DFT results

At the r2SCAN level, FeMg2AmH8 [No. 164] shows an energy of formation of -0.39 eV/atom.
At the HSE06 level, CdKCs2F6 [No. 225] shows a theoretical least direct gap of 0.44 eV.
At the r2SCAN level, MoLaN3 [No. 11] shows an electrons per atom (filled shells, N 2p) of 3.9 and a band centre from the valence band top (filled shells, N 2p) of -2.27 eV.
At the r2SCAN+rVV10 level, C14H11N5 [P-1] shows a shear modulus of 5.5 GPa, a Young's modulus of 14.6 GPa, a Poisson ratio of 0.32, a density of 1.47 g/cm³, a hydrostatic bulk modulus of 12.6 GPa and a universal anisotropy index of 4.2.
According to r2SCAN+U, SnCr2MnO6 [No. 146] has an electron density of states mass of 3.2 m_e, an effective density of conduction states at 300 K of 1.4e+20 per cm³, a distance to the next conduction band of its spin of 0.25 eV, a distance to the conduction bottom of the other spin of 0.22 eV, a hole mass of 5.6 m_e and a hole density of states mass of 8.3 m_e.
At the r2SCAN level, GaIn3Sc12 [No. 123] shows a net moment of 0.47 μB/atom.
At the r2SCAN level, Rb2Si4O9 [No. 176] shows a hole mass (in the ab plane) of 4.2 m_e and a hole mass (along c) of 1.5 m_e.
According to r2SCAN, Al4Pd8Ca [No. 139] has an absorption of a small sphere in water (400 to 700 nm) of 20 μm²/μm³ and an absorption of a small sphere in water (700 to 1350 nm) of 4.8 μm²/μm³.